formula	symmetry	case	functional	remark	result
beta-Si₃N₄	-	neutral missing Si atom (v_{Si}), supercell size: 42 atoms	optB88-vdW	doubtful: the moment doesn't fit the electron count, so bands are partly filled on this k-mesh	net μ_spin per cell 3.758 μB; maximum atom-resolved spin moment 0.853 μB
Ca₄GeN₄	#14	Sb dopant on a Ge site (Sb_{Ge}), 1 of 4 replaced	r2SCAN	doubtful	net μ_spin per cell 0.377 μB; maximum atom-resolved spin moment 0.013 μB
fcc Ni	-	substitutional In dopant (In_{Ni}), 3.7% In doping	LDA	doubtful	net μ_spin per cell 14.86 μB
BeZn₃O₄	#121	neutral missing Zn atom (v_{Zn}) (site 1 of 2), supercell size: 32 atoms	PBEsol	-	net μ_spin per cell 2 μB; maximum atom-resolved spin moment 0.335 μB
ordered Sn₀.₂₅Si₀.₇₅C	#215	Ga dopant on a Sn site (Ga_{Sn}), 1 of 8 replaced	r²SCAN+D3(BJ)	doubtful: the moment doesn't fit the electron count, so bands are partly filled on this k-mesh	net μ_spin per cell 0.575 μB; maximum atom-resolved spin moment 0.030 μB
Rb₂NiF₆	#225	O dopant on a F site (O_{F}), 16.7% O doping	PBE	-	net μ_spin per cell 1 μB; maximum atom-resolved spin moment 0.873 μB
K3As	P63/mmc	Se substituting for As, 1 in 6	SCAN	doubtful: the moment doesn't fit the electron count, so bands are partly filled on this k-mesh	net μ_spin per cell 0.750 μB; maximum atom-resolved spin moment 0.018 μB
RbAgO	I4/mmm	Pb substituting for Ag, 1 in 12	LDA	doubtful: the moment doesn't fit the electron count, so bands are partly filled on this k-mesh	net μ_spin per cell 0.750 μB; maximum atom-resolved spin moment 0.439 μB
LaTaO4	Cmc21	N substituting for O (site 1 of 4), 12.5% N	PBEsol	-	net μ_spin per cell 1 μB; maximum atom-resolved spin moment 0.260 μB
cubic pyrochlore Pb₂Ta₂O₇	-	N dopant on an O site (N_{O}) (4-fold site), 1 of 28 replaced	PBE	-	net μ_spin per cell 1 μB; maximum atom-resolved spin moment 0.423 μB
ordered Mg₀.₅Zn₀.₅O	#166	neutral missing Mg atom (v_{Mg}), supercell size: 32 atoms	PBE	doubtful: the moment doesn't fit the electron count, so bands are partly filled on this k-mesh	net μ_spin per cell 0.744 μB; maximum atom-resolved spin moment 0.094 μB
ScAl₃O₆	#146	neutral missing Al atom (v_{Al}) (site 3 of 3), supercell size: 40 atoms	r²SCAN+rVV10	-	net μ_spin per cell 3 μB; maximum atom-resolved spin moment 0.518 μB
zinc-blende CdTe	F-43m	neutral Cd vacancy, 32-atom cell	HSE06	doubtful	net μ_spin per cell 2 μB
CsBe2BO3F2	R32	neutral Cs interstitial, 36-atom cell	r2SCAN	-	net μ_spin per cell 1 μB; maximum atom-resolved spin moment 0.276 μB
ordered Sc₀.₂₅Al₀.₇₅N	#25	Sn dopant on an Al site (Sn_{Al}) (site 2 of 2), 1 of 12 replaced	r2SCAN	doubtful	net μ_spin per cell 0.111 μB; maximum atom-resolved spin moment 0.009 μB
ordered Hf₀.₅Zr₀.₅SiO₄	#82	Ga dopant on a Si site (Ga_{Si}) (site 1 of 2), 1 of 4 replaced	LAK	-	net μ_spin per cell 1 μB; maximum atom-resolved spin moment 0.111 μB